DFT results

rev-vdW-DF2//r2SCAN+rVV10 gives the reaction Ru(tmm)(CO)3 → Ru(tmm)(CO)2* + CO* (Ru(tmm)(CO)3 = tricarbonyl(trimethylenemethane)ruthenium) at a full inhibitor layer of 3-hexyne (bound by hexyne → C6H9* + ½ H2; 3.4 per nm²) on clean W(110) (slab cell with a surface area of 1.48 nm²) (remark: not checked against measurements) a reaction energy (from the separated reactants to the adsorbed products) of 0.11 eV.

rev-vdW-DF2 predicts that the reaction RhI* → Rh* + I* on Rh(111) (remark: this method missed its lab check) has an activation barrier from the adsorbed reactant of 0.17 eV.

r2SCAN+rVV10//rev-vdW-DF2 predicts that CH₃O adsorbed on Ni(111) (lateral cell area: 0.85 nm²) (remark: not checked against measurements; its magnetic state may differ from rev-vdW-DF2's) has a mean formation energy per adsorbate (4.7 per nm², against CH4(g), H2O(g) and H2(g)) of 0.26 eV, a mean formation energy per adsorbate (5.9 per nm², against CH4(g), H2O(g) and H2(g)) of 0.44 eV, a mean formation energy per adsorbate (7.1 per nm², against CH4(g), H2O(g) and H2(g)) of 0.53 eV and a mean formation energy per adsorbate (10.6 per nm², against CH4(g), H2O(g) and H2(g)) of 0.97 eV.

r2SCAN+rVV10 gives the reaction NH3(g) + H* → NH2* + H2(g) (exchange with a surface group; the molecule's H atom bonds to the surface group's H atom, and the rest of the molecule stays on the surface) at a surface Ga atom on otherwise clean (112̄0)-oriented GaN surface (lateral cell area of 1.14 nm²) (remark: not checked against measurements) an adsorption energy before reaction (negative if bound) of -1.92 eV, a reaction energy (from the separated reactants to the separated products) of -0.16 eV, a reaction energy (from the separated reactants to the adsorbed products, before desorption) of -0.24 eV and a desorption energy of the gaseous product of 0.08 eV.